Calculated properties

[rev-vdW-DF2] hexagonal WHfS2Te2 (P-6m2, hexagonal), (0001) biaxial strain, ε = +1%: lattice parameter along the a axis = 3.558 angstrom, cell parameter along the c axis = 12.99 angstrom, density = 7.946 g/cm³, ⟨dNN⟩ = 2.659 angstrom, d_min(Hf–first shell) = 2.576 angstrom, longest Hf bond length in the first coordination shell = 2.576 angstrom
[DFT-PBEsol] rhombohedral BiAlO3 (R-3c, rhombohedral), at a pressure of 2.5 GPa: lattice parameter along the a axis = 5.338 angstrom, cell parameter along the c axis = 12.87 angstrom, density = 8.909 g/cm³, ⟨dNN⟩ = 1.995 angstrom, Bi-site bond length averaged over the 3 nearest neighbours = 2.366 angstrom [lab value: BiAlO3 (perovskite, R3c) at ambient pressure: density 8.201 g/cm³ (from unit-cell volume)]
[DFT (r2SCAN)] Au2SiP2 (Cmcm), at 3 GPa: lattice parameter along the a axis = 3.112 angstrom, length of lattice vector b = 11.14 angstrom, cell parameter along the c axis = 11.03 angstrom, density = 8.405 g/cm³, ⟨dNN⟩ = 2.276 angstrom, d_min(P–first shell) = 2.134 angstrom
[PBE+D3(BJ)] trigonal W4S7Se (P3m1, trigonal), (0001) biaxial strain, ε = -0.5%: lattice parameter along the a axis = 3.153 angstrom, cell parameter along the c axis = 24.47 angstrom, density = 8.188 g/cm³, ⟨dNN⟩ = 2.416 angstrom, d_min(W–first shell) = 2.400 angstrom, longest W bond length in the first coordination shell = 2.522 angstrom
[PBE+D3(BJ)] orthorhombic TaAlF5 (Immm, orthorhombic): lattice parameter along the a axis = 3.391 angstrom, length of lattice vector b = 7.145 angstrom, cell parameter along the c axis = 7.817 angstrom, density = 5.312 g/cm³, ⟨dNN⟩ = 1.836 angstrom, d_min(Al–first shell) = 1.695 angstrom
[DFT-PBE] rhombohedral Bi2RuFeO6 (R3, rhombohedral), +0.8% [0001] uniaxial strain: lattice parameter along the a axis = 5.651 angstrom, cell parameter along the c axis = 14.00 angstrom, density = 8.632 g/cm³, ⟨dNN⟩ = 2.086 angstrom, d_min(Ru–first shell) = 2.049 angstrom, longest Ru bond length in the first coordination shell = 2.060 angstrom
[DFT-PBEsol] BaSrTa2O6 (P4/mmm): lattice parameter along the a axis = 4.053 angstrom, cell parameter along the c axis = 8.102 angstrom, density = 8.518 g/cm³, ⟨dNN⟩ = 2.185 angstrom, d_min(Ta–first shell) = 2.000 angstrom, longest Ta bond length in the first coordination shell = 2.051 angstrom
[DFT-PBEsol] monoclinic TiNiGe2Si2 (C2, monoclinic): lattice parameter along the a axis = 4.897 angstrom, length of lattice vector b = 8.049 angstrom, cell parameter along the c axis = 4.927 angstrom, density = 6.036 g/cm³, ⟨dNN⟩ = 2.522 angstrom, conventional-cell β = 119.2 °
[PBE+U] LiMnAsO5 (P-1): lattice parameter along the a axis = 5.240 angstrom, length of lattice vector b = 5.452 angstrom, cell parameter along the c axis = 7.001 angstrom
[DFT-PBEsol] orthorhombic TiZrGe (Cmcm, orthorhombic), (001) biaxial strain, ε = -1.2%: lattice parameter along the a axis = 3.781 angstrom, length of lattice vector b = 9.906 angstrom, cell parameter along the c axis = 5.636 angstrom, density = 6.661 g/cm³, ⟨dNN⟩ = 2.635 angstrom, d_min(Ti–first shell) = 2.595 angstrom
[DFT (r2SCAN)] Ta4VC5 (C2/m), at 6 GPa: lattice parameter along the a axis = 10.32 angstrom, length of lattice vector b = 3.106 angstrom, cell parameter along the c axis = 7.610 angstrom, density = 13.05 g/cm³, ⟨dNN⟩ = 2.155 angstrom, d_min(V–first shell) = 2.171 angstrom
[DFT-PBEsol] trigonal ScInN2 (P3m1, trigonal), (0001) biaxial strain, ε = -3%: lattice parameter along the a axis = 3.430 angstrom, cell parameter along the c axis = 5.656 angstrom, density = 5.412 g/cm³, ⟨dNN⟩ = 2.092 angstrom, d_min(N–first shell) = 2.076 angstrom, longest N bond length in the first coordination shell = 2.165 angstrom
[DFT-PBE] ReO3-type AlF3, starting from the Pm-3m structure: lattice parameter along the a axis = 3.640 angstrom, density = 2.892 g/cm³, ⟨dNN⟩ = 1.820 angstrom, minimum distance from Al to any other atom = 1.820 angstrom [lab value: AlF3 (trigonal, R-3c): density 3.1 g/cm³]
[DFT-PBEsol] rock-salt GeSe (Fm-3m), at 1.5 GPa: lattice parameter along the a axis = 5.516 angstrom, density = 6.001 g/cm³, ⟨dNN⟩ = 2.758 angstrom, d_min(Se–first shell) = 2.758 angstrom, longest Se bond length in the first coordination shell = 2.758 angstrom, ΔV/V0 = -2.071 % [lab value: GeSe (high-temperature cubic B1, Fm-3m) at ambient pressure: a = 5.73 Å; GeSe (orthorhombic, Pnma) at ambient pressure: density 5.56 g/cm³]
[DFT-PBE] hexagonal TaWCo6 (P-6m2, hexagonal), NSP calculation: lattice parameter along the a axis = 5.139 angstrom, cell parameter along the c axis = 4.125 angstrom, density = 12.64 g/cm³, ⟨dNN⟩ = 2.492 angstrom
[DFT (LDA)] FeCo2NiB4 (Pm), -2% biaxial strain in the (010) plane: lattice parameter along the a axis = 3.792 angstrom, length of lattice vector b = 3.089 angstrom, cell parameter along the c axis = 4.955 angstrom, density = 7.886 g/cm³, ⟨dNN⟩ = 1.926 angstrom, d_min(Co–first shell) = 1.986 angstrom